Simulation summary

[PBEsol] amorphous SiO2 slab bearing 4.1 OH per square nanometer of surface, band of the O-H stretch of OH bonded to Hf and Si (one mode per cell) at the reacting site before the step O-H* + O-Hf(OMe)3* → (O)2Hf(OMe)2* + MeOH (earlier: Hf(OMe)4 monomer binds at O-H and loses OMe as MeOH), in-plane cell area of 1.5 nm² (remark: not checked against measurements; one small patch, and a learned potential made the glass): infrared intensity (per cell, field normal to the surface) = 8.0 km/mol
[rev-vdW-DF2] bare buckled-dimer Si(100)-p(2×2) surface, band of the antisymmetric deformation of CH3 bonded to N (4 modes per cell) at the reacting site after the step SiMe3(NMe2) → SiMe3* + NMe2*, in-plane cell area of 1.2 nm² (remark: not checked against measurements; the product may have lower forms): infrared intensity (per cell, field normal to the surface) = 3.8 km/mol
[PBEsol] NH2/NH-terminated β-Si3N4(0001) (6.0 NH2 nm⁻², 6.0 NH nm⁻²), band of the rock of CH3 bonded to Si (the 2nd highest in wavenumber of 3 such; one mode per cell) at the reacting site after the step N-H* + SiMe3Cl → N-SiMe2Cl* + CH4, in-plane cell area of 1.5 nm² (remark: not checked against measurements; the product may have lower forms; rough, from few k-points): infrared intensity (per cell, summed over both in-plane directions) = 62 km/mol
[PBEsol] OH-covered monoclinic HfO2(-111) (2.3 terminal OH nm⁻², 2.3 bridging OH nm⁻²), band of the bend of OH bonded to two Hf (the lower in wavenumber of 2 such; 2 modes per cell) at the reacting site before the step O-H* + MoF6 → O-MoF5* + HF, in-plane cell area of 1.3 nm² (remark: not checked against measurements; other bonds also changed, which the equation doesn't show): infrared intensity (per cell, field normal to the surface) = 43 km/mol